Compound, Symmetry, Method, Result
Ga4Au4Ba3, "Immm, #71", "Eliashberg theory (on r2SCAN's linear response, with PBEsol's spin-orbit correction)", "Sommerfeld constant from r2SCAN with any spin-orbit coupling correction included 28.49 mJ/(mol K²); anisotropic Eliashberg Tc with the r2SCAN functional (incl. SOC correction, if any) 2.7 K; λ_ep 0.79; superconducting transition temperature from isotropic Eliashberg theory 2.3 K; superconducting gap variation across the Fermi surface (r2SCAN, SOC-corrected where applicable) 48 %; clean-limit London penetration depth (r2SCAN, with any spin-orbit correction) 82 nm"
silicon monotelluride, "R3m, #160", r2SCAN meta-GGA, atomic volume 25.3 Å3/atom
hafnium trihydride, "P63/mmc, #194", r2SCAN meta-GGA, magnetic moment 0.00 Bohr magnetons per atom
ZnCdAs4, "Cc, #9", r2SCAN meta-GGA, magnetic moment 0.00 Bohr magnetons per atom